Simulation summary

At the DFT-LDA level, a neutral Te vacancy (site 2 of 2) in La6Sb2AsTe3 (space group P-1) (36-atom cell) shows a N(E) within ~0.4 eV of E_F of 0.466 states/eV per atom.

According to DFT (PBEsol), Ag substituting for Pt (next to 12 Pt) in Ru2Pt3 (space group R-3m) (1 in 21) has a N(E) within ~0.4 eV of E_F of 1.028 states/eV per atom.

According to DFT (PBEsol), the Hg_In defect in orthorhombic LaNi2In (space group Pmma, orthorhombic) (substituted fraction x = 1/8) has a N(E) within ~0.4 eV of E_F of 0.671 states/eV per atom.

According to r2SCAN meta-GGA, tetragonal WPt3 (space group I4/mmm, tetragonal) has a N(E) within ~0.4 eV of E_F of 0.625 states/eV per atom.

At the EV93 level, the v_Co[0] defect in tetragonal Cr2CoB2 (space group P4/mbm, tetragonal) (supercell size: 40 atoms) shows a N(E) within ~0.4 eV of E_F of 0.943 states/eV per atom, a spin polarisation of the electronic states near the Fermi level of -9.76 %, a M_tot per cell of 17.31 μB and a largest local magnetic moment (spin contribution) of 1.168 μB.

According to HSE06 hybrid DFT, the Sn_Ga defect in tetragonal Ti5Ru4Ga (space group P4/mmm, tetragonal) (substituted fraction x = 1/4) has a N(E) within ~0.4 eV of E_F of 0.380 states/eV per atom.

At the r2SCAN+SOC level, monoclinic Sr3Pt4Ge2 (space group C2/m, monoclinic) shows a N(E) within ~0.4 eV of E_F of 0.402 states/eV per atom.

According to DFT (PBEsol), the v_O[0] defect (site 2 of 4) in tetragonal Sr3Zr2RuO9 (space group P4/mmm, tetragonal) (supercell size: 30 atoms) has a N(E) within ~0.4 eV of E_F of 0.196 states/eV per atom, a spin polarisation of the electronic states near the Fermi level of -29.26 %, a M_tot per cell of 1.931 μB and a largest local magnetic moment (spin contribution) of 0.620 μB.

At the DFT-LDA level, Pt substituting for Au in BaAuGe (space group P213) (25% Pt) shows a N(E) within ~0.4 eV of E_F of 0.485 states/eV per atom.

At the r2SCAN+SOC level, the Tl_Sc[0] defect in cubic Sc3TlB (space group Pm-3m, cubic) (supercell size: 35 atoms) shows a N(E) within ~0.4 eV of E_F of 0.641 states/eV per atom.

According to rSCAN, the Al_i[0] defect in monoclinic BaMg7Al5 (space group Cm, monoclinic) (supercell size: 26 atoms) has a N(E) within ~0.4 eV of E_F of 0.383 states/eV per atom.

At the HISS level, the Be_Ge defect in tetragonal Hf2Ge (space group I4/mcm, tetragonal) (doped with 25% beryllium) shows a N(E) within ~0.4 eV of E_F of 0.545 states/eV per atom.